formula  symmetry  functional  result
La4IrAsS2  P2/m  r2SCAN+rVV10  elastic constant C44 33.2 GPa; elastic constant C55 47.4 GPa; elastic constant C66 29.5 GPa; elastic constant C15 -20.0 GPa; elastic constant C25 9.8 GPa; elastic constant C35 -8.4 GPa
Cs2HAsO4·2H2O  P21/c  r²SCAN  band-gap shift per unit pressure 150 meV/GPa; computed volume deformation potential of the band gap a_V -3.70 eV; computed volume deformation potential of the minimum direct band gap -3.85 eV; bulk modulus under hydrostatic loading 24.7 GPa